Simulation summary

trigonal Ca3MnAsF5 (P-3m1) | r²SCAN+U | magnetization M: 0.0 μB per atom
GaSi3N5 (P-6) | DFT (r2SCAN) | magnetization M: 0.0 μB per atom